{"formula": "amorphous SiO₂ surface model (OH coverage = 4.1 nm⁻²)", "case": "band of the antisymmetric N-C stretch of CH3 bonded to N (mixed with the rock of CH3 bonded to N; one mode per cell) at the reacting site after the step O-H* + O-Hf(C5H5)(NMe2)2* → (O)2Hf(C5H5)(NMe2)* + HNMe2 (earlier: HfCp(NMe2)3 binds at O-H and loses NMe2 as HNMe2), cell covering 1.5 square nanometres", "xc": "GGA-PBEsol", "remark": "not checked against measurements; one small patch, and a learned potential made the glass; the product may have lower forms", "infrared intensity (per cell, field normal to the surface) [km/mol]": 0.4}